First-principles data

## tantalum tungsten molybdenum phosphide (TaW2MoP4) (P-6m2), (11-20) surface plane, t_film = 8.1 Å
r2SCAN+SOC results
density of states within about 0.2 eV of the Fermi level: 0.699 states/eV per atom

## hafnium osmium arsenide (HfOsAs) (P-62m), (10-10) surface plane, t_film = 11.3 Å
r2SCAN results
calculated band gap: 0.00 eV
lab value: bulk HfOsAs (C22 (Fe2P type), P-62m): band gap 0 eV (a metal, no gap)

## V8Ni7Rh intermetallic (Imm2)
r2SCAN results
remark: doubtful: the cell and its end members may not have kept one structure
energy of mixing from VRh and VNi in the Cmmm structure: 12.14 meV/atom

## potassium silver telluride (KAg3Te2) (C2/m), (110) surface plane, t_film = 13.0 Å
MS-B86bl results
ionization energy: 4.03 eV

## Ni4Au2CuAg2 intermetallic (C2/m)
EAM (force field) results
shear modulus (Hill average): 29.17 GPa
Young's modulus (Hill average): 81.11 GPa
highest zone-centre vibration of the computed cell: 216.6 cm⁻¹
energy of mixing from Ni4Au2Ag3 and Ni4Au2Cu3 in the C2/m structure: -5.287 meV/atom
Poisson's ratio (Hill average): 0.390
longitudinal speed of sound in a polycrystal: 3.681 km/s

## LaPdGeN (P4/nmm), O substituting for N, 1 in 8
r2SCAN+rVV10 results
density of states within about 0.4 eV of the Fermi level: 0.368 states/eV per atom

## tantalum tungsten carbide (Ta3W2C5) (Immm)
r2SCAN results
calculated band gap: 0.00 eV

## B6C (R-3m), As_C center, substitution level 1/8
r2SCAN+D3(BJ)-ATM results
substitution energy: 0.16 eV

## SrMg4 intermetallic (I4/m), (001) surface plane, t_film = 10.6 Å
vdW-DF-cx results
work function: 2.41 eV

## plutonium oxybromide (P4/nmm), (100) surface plane, t_film = 4.0 Å
HSEsol results
magnetic moment: 1.67 μB per atom

## AlVO4 (Cmcm), (110) surface, 13.6 Å film
r2SCAN results
mean distance to the nearest neighbour: 1.717 Å
distance between the film's outermost nuclei: 11.04 Å
shortest distance between two atoms: 1.654 Å

## K2TeI4 (I4/mmm)
HSE06 results
lattice constant a: 8.357 Å
lattice constant c: 9.241 Å

## calcium nitride (P-3m1), (11-20) surface plane, t_film = 9.6 Å
WC results
electron affinity: 1.23 eV

## strontium platinum gallium germanide (Sr3PtGa3Ge2) (P-62m), (10-10) surface plane, t_film = 12.4 Å
PBEsol results
work function: 2.70 eV

## Mg2Au4Sn (C2/m), neutral Sn vacancy, 42-atom cell, from the pure elements
SOGGA results
remark: doubtful: it includes the strain energy of another functional's geometry
formation energy: 1.19 eV

## Zn4P6N12Se (I-43m), neutral Vac_N center, periodic cell with 46 atoms
LDA results
net spin moment of the cell: 1 μB
largest spin moment on one atom: 0.333 μB

## In2AlPAs2 (P-3m1)
AM05 results
density of states within about 0.4 eV of the Fermi level: 0.451 states/eV per atom

## gold silver indium antimonide (Au7AgIn2Sb2) (I4/mmm)
r2SCAN results
density of states within about 0.4 eV of the Fermi level: 0.387 states/eV per atom

## CaIr2RhAl4 (R-3m)
vdW-DF results
density of states within about 0.4 eV of the Fermi level: 0.302 states/eV per atom

## In2GaTe3 (P-3m1), neutral Te-on-Ga antisite, 24-atom cell, from the pure elements
r2SCAN results
remark: doubtful
formation energy: 0.90 eV

## Mo3Cr intermetallic (P4/mmm), Nb_Mo center (14-fold site), substitution level 1/24
r2SCAN results
substitution energy: -0.31 eV

## MgCu2SiS2Se2 (Fmm2)
r2SCAN results
electron effective mass: 0.23 electron masses

## β-molybdenum monoboride, (100) surface plane, t_film = 6.3 Å
vdW-DF3-opt2 results
remark: doubtful: it includes the strain energy of another functional's geometry
surface energy: 4.09 J/m²

## ordered In0.75Al0.25As (Amm2), Mg_In center (site 1 of 2), substitution level 1/12
r2SCAN results
substitution energy: 0.14 eV